Compound; Symmetry; Theory; Remark; ZrAuAl–HfAuAl mixing energy (P6̄m2 endmembers as reference) [meV/atom]
HfZr3Au4Al4; Imm2; HSE06 hybrid DFT; doubtful: the cell and its end members may not have kept one structure; -17.73